Computed values

At the DFT (r2SCAN) level, a nitrogen interstitial defect neighboring a niobium atom occupying a hafnium lattice site in monoclinic HfO$_2$ (charge +2) shows a Bader charge of Hf (one atom 3.1 Å from the defect's centre) of 2.65 e, a Bader charge of O (mean over 2 atoms 3.1 Å from the defect's centre) of -1.27 e, a Bader charge of Hf (one atom 3.3 Å from the defect's centre) of 2.65 e, a Bader charge of O (one atom 3.5 Å from the defect's centre) of -1.35 e, a Bader charge of Hf (one atom 3.5 Å from the defect's centre) of 2.65 e and a Bader charge of Hf (one atom 3.6 Å from the defect's centre) of 2.67 e.